r2SCAN-L gives RbCdYBr3Cl3 [P1] an energy of mixing from RbCdYBr6 and RbCdYCl6 in the P312 structure of -1.890 meV/atom.
LAK predicts that RbCdYBr₅Cl [P1] (remark: doubtful: it includes the strain energy of another functional's geometry) has an energy of mixing from RbCdYBr6 and RbCdYCl6 in the P312 structure of -1.208 meV/atom.